Calculated properties

compound & case & functional & remark & result \\
\hline
Co(EtCp) adsorbed on Co(0001) & - & RPBE//rev-vdW-DF2 & the same calculation in rev-vdW-DF2 missed its lab check & E_f [reference phases: Co(s), CH4(g), H2(g)] 8.07 eV \\
intact N2 molecule in the interstitial space of amorphous In–Ga–Zn oxide (In/Ga/Zn = 1/2/1) & averaged over sites adjacent to voids, EF at the CBM, relative to N2 gas & r²SCAN & a learned potential made the glass; not checked against measurements; without dispersion & energy required to form the defect in charge state 0 0.74 eV \\
O-site F dopant in low-density a-InGaZnO4 (5.53 g/cc) & O site, original bond lengths 1.98 Å (Zn) and 2.15, 2.40, 2.40 Å (In), Fermi energy at the CBM, relative to ½F2 and ½O2 & HISS & a learned potential made the glass; not checked against measurements; one site in one model & energy required to form the defect in charge state +1 -1.49 eV; energy required to form the defect in charge state -1 -0.50 eV \\
Ni(CH2CHCH) adsorbed on Si-terminated NiSi2(111) & - & optB88-vdW//rev-vdW-DF2 & the same calculation in rev-vdW-DF2 missed its lab check & E_f [reference phases: Ni(s), CH4(g), H2(g)] 2.82 eV \\
Cl on O's site in amorphous In-Ga-Zn oxide (In:Ga:Zn = 2:1:1) & at an O site originally bonded to Zn at 1.99 Å, Zn at 2.02 Å, In at 2.15 Å, In at 2.17 Å, Fermi level at the conduction band minimum, against ½Cl2 and ½O2 & r²SCAN & a learned potential made the glass; not checked against measurements; one site in one model; in a larger cell the conduction band may take its electrons; includes a lasting rearrangement of the glass & energy required to form the defect in charge state -1 2.75 eV \\
near-interface Si vacancy in HfO2/Si(001) & 0.3 Å into the Si from interface 1, the upper (001) face of Si against HfO2, at a site bonded to 2 O + 2 Si, Fermi level at the VBM of Si, against Si & HSE06 & one site in one model; not converged with the cell's size; not checked against measurements & formation energy of the -3 charge state 6.57 eV \\
substitutional Cl on the O site in amorphous In-Ga-O (In:Ga = 2:1) & n-type limit (EF at the CBM), ½Cl2 and ½O2 reservoirs, O site with pre-defect bonds to In of 2.08, 2.14, 2.15 and 2.40 Å & HSE06 & a learned potential made the glass; not checked against measurements; one site in one model & energy required to form the defect in charge state +1 2.25 eV \\
CH3C(CH2)CH2 adsorption on Ru/Si-terminated CsCl-type RuSi(110) & - & optB88-vdW//rev-vdW-DF2 & the same calculation in rev-vdW-DF2 missed its lab check & formation energy relative to CH4(g) and H2(g) 2.82 eV \\
cyclo[C(CH(CH3)2)CHCHC(CH3)(O)CHCH](ads) on Ru(10-11) & - & optB88-vdW//rev-vdW-DF2 & the same calculation in rev-vdW-DF2 missed its lab check & formation energy taking CH4(g), H2O(g) and H2(g) as reference states 6.12 eV \\
incoming O atom adsorbed on Rh(111) with 6.0 Cl per nm² already on the surface & A = 1.01 nm² & optB88-vdW//rev-vdW-DF2 & the same calculation in rev-vdW-DF2 missed its lab check on clean surfaces & formation energy relative to H2O(g) and H2(g) 0.69 eV; adsorption energy relative to that on the clean surface (positive = destabilized) 0.53 eV \\
SiClI2 adspecies on the Si termination of C54 TiSi2(111) & - & r2SCAN+rVV10//rev-vdW-DF2 & the same calculation in rev-vdW-DF2 missed its lab check & reaction energy of formation from gaseous HCl, SiH4, HI and H2 -3.34 eV \\
B2 adsorbate on the silicon-terminated (112) face of tetragonal-phase MoSi2 & - & RPBE//rev-vdW-DF2 & the same calculation in rev-vdW-DF2 missed its lab check & formation energy relative to BH3(g) and H2(g) -0.68 eV \\
atomic Si adsorbed on Si-terminated CoSi2(111) & - & RPBE//rev-vdW-DF2 & the same calculation in rev-vdW-DF2 missed its lab check & formation energy relative to SiH4(g) and H2(g) -0.16 eV \\
surface-bound Ta(CH3C(CH2)CH3)F4 on Al3Ta(110) with aluminum termination & - & RPBE//rev-vdW-DF2 & the same calculation in rev-vdW-DF2 missed its lab check & E_form using solid Ta and CH4, HF and H2 gases as references -1.10 eV \\
Ta(CH3O)3N on N-terminated ε-TaN(10-11) & - & r2SCAN+rVV10//rev-vdW-DF2 & the same calculation in rev-vdW-DF2 missed its lab check & E_f [Ta(s)/CH4(g)/H2O(g)/NH3(g)/H2(g) references] -3.49 eV \\
SiH2Br adsorbed on Si-terminated ZrSi2(021) (axes c < a < b) & - & r2SCAN+rVV10//rev-vdW-DF2 & the same calculation in rev-vdW-DF2 missed its lab check & formation energy taking SiH4(g), HBr(g) and H2(g) as reference states -2.07 eV \\